First-principles data

trisilylamine adsorbed on W(110), with half a layer of O in threefold hollows (2×1) (molecularly adsorbed at 0.88 per nm²) was studied in rev-vdW-DF2 (remark: at best metastable, as a reacted form is lower in r2SCAN+rVV10), where its closest bonding distance of adsorbate H to surface W equals 1.97 Å.